Simulation summary

cubic ZnS by PBE+D3(BJ) (remark: doubtful: it includes the strain energy of another functional's geometry) -> energy relative to the R3m phase -1.22 meV/atom
trigonal ZnMgO₂ (space group P3m1, trigonal) by LDA -> energy relative to the R3m phase -21.13 meV/atom